First-principles data

OH-covered a-SiO2 with 4.1 OH sites per nm², reaction O-H* + O-GaCl2* → (O)2GaCl* + HCl (later ligand exchange; following O-H* + GaCl3 → O-GaCl2* + HCl; the grafted Ga is bonded to one O and one OH of the surface), cell area 1.45 nm² | r2SCAN+rVV10 (remark: one patch of a glass that a learned potential made) | zero-point correction to the reaction barrier -0.10 eV
otherwise clean InSb(110) surface, reaction H2(g) + Cl* → H* + HCl(g) (exchange with a surface group; the molecule's H atom bonds to the surface group's Cl atom, and the rest of the molecule stays on the surface) at a surface In atom, with an H-terminated Sb neighbour, 1.80 nm² supercell | r2SCAN+rVV10 | ZPE shift of the forward reaction barrier, from the adsorbed state 0.01 eV | zero-point vibrational energy (ZPVE) correction to the TS energy, relative to the separated reactants 0.08 eV | change in zero-point energy on adsorption, before reaction 0.06 eV | zero-point correction to ΔE_rxn, from the separated reactants to the separated products 0.04 eV
bare In0.5Ga0.5As(110), etch step CHF3(g) → CHF2 (on 1 As) + F (on 1 Ga) (CHF3 breaking its C-F bond), 1.46 nm² cell | r2SCAN+rVV10 (remark: the alloy is an ordered stand-in) | zero-point energy term ΔZPE in the reaction barrier from the adsorbed state -0.05 eV | zero-point vibrational energy (ZPVE) contribution to the transition state energy relative to isolated reactants -0.04 eV | change in zero-point energy upon adsorption, before reaction 0.01 eV | zero-point energy correction to the reaction energy relative to the separated reactants -0.03 eV
Si(100)-(2×1), with one H on each dimer atom, reaction Si-H* + InEt3 → Si-InEt2* + C2H6 (ligand exchange on a hydrogen-ended surface), 1.18 nm² cell | r2SCAN+rVV10 | vibrational zero-point contribution to the energy barrier from the adsorbed state -0.03 eV | ZPE contribution to the barrier height measured from the separated reactants -0.03 eV | ZPE contribution to the adsorption energy of the intact reactant 0.00 eV | zero-point vibrational energy (ZPVE) correction to the energy of reaction, from separated reactants to separated products 0.10 eV